Computed values

- AuLi₃O (Pm3̄m): r²SCAN+rVV10 net magnetic moment μ 0.00 μB per atom
- FeNiSi2 (P21): r²SCAN shear modulus G 127 GPa, tensile modulus 315 GPa